Simulation summary

## orthorhombic TiTcN₂ [Pmmn]
r2SCAN meta-GGA results
heat of formation: -0.84 eV/atom

## triclinic MgS₂O₇ [P1̄]
HSE06 hybrid DFT results
heat of formation: -1.73 eV/atom